[r2SCAN+rVV10] 3-atom indium nucleus on the surface of monolayer MoS2, most stable flat-lying geometry: r_min(In-In) within the cluster = 3.08 Å, nearest-neighbor distance to a surface S atom = 2.69 Å, net Bader charge of the cluster = 0.94 e, cluster net spin magnetic moment from Hirshfeld analysis = 0.7 μB, cluster–support adhesion energy, E_adh (gas-phase cluster fixed in the adsorbed geometry as reference, positive for binding) = 1.94 eV
[DD-r2SCAN] hafnium zirconate (Pc), missing O atom paired with F substituting for O, atomically ordered alloy, global-minimum geometry for each charge state q (remark: the supercell may bias an open shell's anisotropy; not checked against measurements): algebraically smallest eigenvalue of Pij, the elastic dipole tensor, in the 0 charge state (positive if the crystal expands) = -4.0 eV, middle principal value of the elastic dipole tensor Pij at q = 0 (positive = expands the crystal) = 0.0 eV, largest eigenvalue of the defect force-dipole tensor at charge 0 (positive when the defect expands the lattice) = 4.3 eV
[HSE06 (partly with r2SCAN force constants) + T-matrix and Boltzmann transport] diamond-cubic Ge (Fd-3m), interstitial Au, charge +1, no free-carrier scattering, 1e20 defects/cm³ (remark: the same calculation in r2SCAN missed its lab check on dopants that give free carriers; rough, as an atom is too loosely held to be harmonic): mean defect scattering rate of 0.5 THz phonons = 0.15 ns⁻¹, mean defect scattering rate of 1 THz phonons = 5.0 ns⁻¹, mean defect scattering rate of 1.5 THz phonons = 190 ns⁻¹, mean defect scattering rate of 2 THz phonons = 98 ns⁻¹, mean defect scattering rate of 3 THz phonons = 72 ns⁻¹, mean defect scattering rate of 4 THz phonons = 65 ns⁻¹
[ωB97X-D3(BJ)] gaseous Si(allyl)Cl3, name: (allyl)trichlorosilane: zero-point energy correction = 2.100 eV
[DFT (r2SCAN)] amorphous oxide with a metal composition of In:Ga:Zn = 1:3:6, O atom (bonded to 1 In, 1 Ga and 1 Zn; 3.23 Å from the defect) at an O vacancy (charge 0; the missing O was bonded to 1 In, 2 Ga and 1 Zn; nearest metals Ga at 1.6 Å, Ga at 1.7 Å, Zn at 1.8 Å, In at 2.8 Å and Ga at 3.2 Å) (remark: not checked against measurements; a learned potential made the glass; with the core hole its sign may differ): initial-state contribution to the O 1s binding energy shift from the average over O atoms in the defect-free film = -0.20 eV, initial-state ΔBE(O 1s) vs. the same atom without the defect = 0.10 eV
[LAK on r2SCAN geometries] low-density amorphous InGaZnO4 (5.24 g/cm³), Ga atom (bonded to 5 O; 3.59 Å from the defect) at interstitial H (charge -1; as a hydroxyl; nearest metals Zn at 2.4 Å, In at 2.7 Å, Zn at 2.8 Å, In at 2.9 Å and In at 2.9 Å) (remark: such values missed their lab check; a learned potential made the glass; it may ionize in a larger cell; metals trap two of the electrons, and in HSE06 such forms are almost never as stable as charge +1): ⁷¹Ga quadrupolar coupling constant C_Q = 13.2 MHz
[r2SCAN+rVV10] one Mn atom on free-standing monolayer graphene with a V2 defect singly H-terminated at all 4 rim sites (remark: this method missed its lab check): E_ads at the most favorable site, referenced to the isolated atom, positive for binding = 0.80 eV, relative energy of the permeation transition state (reference: isolated atom) = -0.01 eV, lowest-energy-site energy with respect to bulk manganese = 2.66 eV, energy relative to bulk Mn at the transition state for passing through = 3.44 eV, energy of the lowest-energy site referenced to the adatom on the pristine sheet = -0.39 eV, energy relative to an adatom on the pristine sheet at the transition state for passing through = 0.40 eV
[HSE06 ΔSCF on r2SCAN+rVV10 geometries] Si(100)-(2×1), with one OH and one H on each dimer, and every OH on the same side of the row, C atom (bonded to 3 H and C; one of 3 alike) of intact adsorbed AlEt3, coverage 0.85 per nm² (remark: not checked against measurements): shift in carbon 1s binding energy from that of carbon bonded to 3 H and one C in the gas-phase AlEt3 monomer = -1.76 eV
[r2SCAN on r2SCAN+rVV10 geometries] clean (10-10) surface of AlN, reacted CF2 (split into CF (on Al and N) and F (on Al)), coverage 1.08 × 10¹⁴ cm⁻² (remark: other products may be lower): E_vac(with adsorbate) − E_vac(without adsorbate) = 0.79 eV
[PBEsol ΔSCF on r2SCAN geometries] o-phase Hf0.5Zr0.5O2 MIM stack (TiN(111) electrodes, O excess of 5.6 atoms nm⁻²), N atom (bonded to 1 Al at 2.04 Å and 5 Ti at 2.07 to 2.23 Å; bonded to the added Al; 1.0 Å into the electrode from the electrode's outer plane that the polarization points towards) at Al on Ti's site (in the electrode's outer plane that the polarization points towards) in a stack (remark: atoms' shifts narrowly missed their lab check; one small model of the interface; the oxide has a head-to-head domain wall): N 1s CLS vs. the same atom with the defect absent = -0.25 eV, initial-state contribution to the N 1s core-level shift relative to the same atom without the defect = -0.31 eV, final-state relaxation contribution to the N 1s BE shift vs. the same atom with no defect = 0.06 eV
[scalar-relativistic ωB97M-V] an isolated pair of neutral Cl and Zn atoms, lowest electronic state found, spin-unrestricted (remark: unlike r2SCAN's): excess of α over β electrons at an interatomic distance of 0.45 Å = 1
[transition-state theory on r2SCAN+rVV10] SiOCH, modeled as methylated amorphous SiO2 with 2.8 Si-CH3 and 1.4 OH per nm², tricarbonyl(trimethylenemethane)ruthenium adsorbed on a full inhibitor layer of acetic acid (bound by AcOH + OH* → C2H3O2* + H2O; 0.7 per nm²), 1.45 nm² of surface per supercell (remark: not checked against measurements; one patch of a glass that a learned potential made; the slab may have a lower form; with estimated vibrations): common logarithm of k_des in s⁻¹ for the molecularly adsorbed species leaving intact at 150 °C = 12.7
[DFT (PBEsol)] silver grain-boundary diffusion along the CSL Σ5 (310)[001] symmetric tilt boundary in face-centred cubic copper (remark: the same calculation in r2SCAN missed its lab check; may depend on the cell's width): diffusion barrier of the Ag interstitial or interstitialcy along [001] = 1.30 eV, diffusion barrier of the Ag interstitial or interstitialcy along [1-30] = 1.38 eV
[r2SCAN on r2SCAN+rVV10 geometries] HfO2 (amorphous), reaction Hf-O + CH3OH → Hf-OCH3 + H-O of one molecule with one Hf-O bond, mean from a sample of 3 typical bonds (remark: the same calculation in r2SCAN+rVV10 missed its lab check on reaction energies; a learned potential made the glass; the search is unsure in glasses with a metal; many such bonds gave no path; at some sites the attacked bond doesn't fully break): ΔE_rxn (vs. free molecule + empty glass, negative = favourable) = 3.69 eV
[ωB97M-V/SMD//B3LYP-D4] the fifth transition state in the aqueous cleavage of the Si-O bond of SiF3-OB(OH)2 (a cluster model of borosilicate glass) by H3PO4, 3 further explicit waters, etchant at 1 mol/L, associative path; at this point: Si-O breaks and H transfer: Wiberg bond order (WBO) of the silicon–oxygen bond to the leaving group = 0.09, IAO partial charge of the central Si = 1.99 e, intrinsic atomic orbital (IAO) charge of the departing oxygen = -0.71 e
[HSE06 on r2SCAN geometries] a-Ga2O3, Ga atom (neighbours O at 1.84, 1.85 and 1.89 Å; nearest metal Ga at 3.17 Å; 3.75 Å from the defect) with the most spin in its sphere at an O vacancy holding two H (charge +1; as one H on metal and a hydroxyl; the missing O was bonded to 3 Ga; nearest metals Ga at 2.0 Å, Ga at 2.2 Å, Ga at 2.6 Å, Ga at 2.7 Å and Ga at 2.9 Å) (remark: not checked against measurements; a learned potential made the glass; this method's Ga and In couplings were 30 to 70% too small in two measured radicals; the isotropic part lacks core polarization; this form is never the stable one in HSE06): isotropic hyperfine parameter for ⁶⁹Ga = 2897 MHz, principal hyperfine parameter Aii(⁶⁹Ga), smallest by absolute value = 2812 MHz, intermediate-magnitude principal value of the ⁶⁹Ga hyperfine tensor = 2813 MHz, principal value of A(⁶⁹Ga) with the largest magnitude = 3064 MHz